Calculated properties

Q: What does r²SCAN give for RuO2 (P42/mnm) (rutile-type structure, in shear on (110) along [001], other stresses relaxed) (remark: run without spin, though a magnetic state lies lower at the highest stress)?
A: The distance between the Ru-O neighbours that the load stretches most (at 17.5% shear strain) is 1.987 Å, the distance between the Ru-O neighbours that the load stretches most (at 21% shear strain) is 2.013 Å and the distance between the Ru-O neighbours that the load stretches most (at 24.5% shear strain) is 2.047 Å.